| crystal | case | theory | remark | O 1s binding energy shift in the initial-state approximation, relative to the O mean in the pristine film [eV] | initial-state O 1s core-level shift (CLS) from the same atom's binding energy in the pristine structure [eV] |
|---|---|---|---|---|---|
| non-crystalline InGaZnO₄ formed by cooling at 270 kelvin per picosecond | O atom (bonded to 2 In and 1 Ga; 3.82 Å from the defect) at an O vacancy holding one H (charge +1; as H on metal; the missing O was bonded to 2 In and 2 Zn; nearest metals Zn at 2.0 Å, Zn at 2.0 Å, In at 2.1 Å, Zn at 3.2 Å and Ga at 3.3 Å) | r²SCAN | not checked against measurements; a learned potential made the glass; includes a lasting rearrangement of the glass; without the cell's charged background, about 0.2 eV higher per unit of positive charge; with the core hole its sign may differ | 0.36 | -0.08 |